When CaPd4Au8 in I4/mmm is calculated with r2SCAN meta-GGA, the plasma energy ħω_p is 4.91 eV, the Fermi velocity v_F (rms) is 7.36 ×10⁵ m/s, the ρλ is 15.7 ×10⁻¹⁶ Ω m², the ħω_p,min is 4.47 eV, the largest principal value of ω_p is 5.12 eV and the ρλ along the most favorable axis is 15.0 ×10⁻¹⁶ Ω m².
We ran r2SCAN meta-GGA on WIr₅Ga₄ in #123 and found that its nearest-neighbour bond length d(Ir–Ga) is 2.60 Å and its nearest-neighbour bond length d(W–Ir) is 2.75 Å.
When Sc₄NiRh₂Pd in #166 is calculated with r2SCAN meta-GGA, the mean Bader atomic volume of scandium is 10.5 Å³, the mean Bader atomic volume of nickel is 19.3 Å³, the mean Bader atomic volume of rhodium is 24.7 Å³ and the mean Bader atomic volume of palladium is 22.8 Å³.
We ran r²SCAN+rVV10 on CsNaPtBr₆ in #149 and found that its E_form is -1.0 eV per atom.
We ran r²SCAN+rVV10 on V4CTe5 in C2/m and found that its nearest-neighbour bond length d(V–C) is 1.94 Å and its nearest-neighbour bond length d(V–Te) is 2.64 Å.
We ran r²SCAN+U on BiMnO₄ in #109 and found that its μ_0M is 0.62 T and its DOS spin polarization at E_F is 67 %.
When MgCdPdF₆ in #163 is calculated with r2SCAN meta-GGA, the nearest-neighbour bond length d(Mg–F) is 1.99 Å, the nearest-neighbour bond length d(Pd–F) is 2.18 Å and the nearest-neighbour bond length d(Cd–F) is 2.25 Å.
We ran r2SCAN meta-GGA on Tl2TcF6 in P-3m1 and found that its electric field gradient V_zz at F is 10.3 ×10²¹ V/m² and its F quadrupolar asymmetry parameter η_Q is 0.14.
When Sr₄Bi₄Mn₂Nb₄O₂₃ in #12 is calculated with r²SCAN+U, the occupation n_4d per Nb atom is 2.5, the niobium 4d band centre (filled states only, valence band top at zero) is -4.76 eV, the occupation n_2p per O atom is 5.0 and the oxygen 2p band centre (filled states only, valence band top at zero) is -3.18 eV.
When Ag₄AuIn in #65 is calculated with r2SCAN meta-GGA, the mean interband ε″ (800–2500 nm) is 33.
We ran r²SCAN+rVV10 on CuV₂F₁₂ in #2 and found that its nearest-neighbour bond length d(V–F) is 1.71 Å and its nearest-neighbour bond length d(Cu–F) is 1.90 Å.
We ran r2SCAN meta-GGA on Sc₅AuGa₂ in #140 and found that its CIELAB lightness is 74, its a* is 7, its CIELAB b* is 11 and its CIELAB chroma is 13.
When MgScInS₄ in #74 is calculated with r2SCAN meta-GGA, the bulk modulus is 76 GPa.
When SrAl2TeO6 in C2/c is calculated with r2SCAN meta-GGA, the calculated smallest same-k valence-to-conduction gap with SOC is 3.84 eV.
We ran r2SCAN meta-GGA on ScNi2RuB in P4/mmm and found that its E_form is -0.5 eV per atom.
We ran r2SCAN meta-GGA on CrFe₂Rh in #25 and found that its E_form is 0.0 eV per atom.